Calculated properties

MgCdS2 [P3m1]
functional: r2SCAN+rVV10
calculated widest gap near the Fermi level: 2.330 eV
calculated gap between filled and empty levels: 2.330 eV

Ca2MgAg3Al4 [P-4m2], neutral Al_Ag defect (5-fold site), 30-atom cell
functional: r²SCAN
density of states within about 0.4 eV of the Fermi level: 0.436 states/eV per atom

Ba2MgPtO6 [Fm-3m]
functional: GGA-PBEsol
density of states within about 0.4 eV of the Fermi level: 0.630 states/eV per atom

SrMgPd5P2 [P4/mmm], As_P defect, 1 in 8
functional: r²SCAN
lattice constant a: 4.189 Å
lattice constant c: 8.456 Å
mean distance from the doped site to its 5 nearest neighbours: 2.482 Å
change in volume per atom: 0.992 %